First-principles data

compound, space group, case, functional, compression modulus [GPa], experiment
MgTa₂B₆, "P6/mmm, no. 191", -, r²SCAN, 266, -
K₂CdZnF₆, "Fm-3m, no. 225", -, PET-MAD-S 1.6 (machine-learned potential), 74, -
hcp nickel, -, -, CHGNet 0.3.0 (machine-learned potential), 224, Ni (Fm-3m): bulk modulus = 186 GPa (isothermal)
MgZrPd₂, "Fm-3m, no. 225", -, GGA-PBEsol, 135, -
KBaHgSb, "P-43m, no. 215", -, r²SCAN, 21, -
HfCuGa, "P-62m, no. 189", -, GGA-PBEsol, 146, -
Hf₅ZrSe₃, "R3, no. 146", on the lattice of Hf5ZrS3, GGA-PBEsol, 171, -
BaTa₄C₆, "P4/mmm, no. 123", on the lattice of BaTa4O6, r²SCAN, 281, -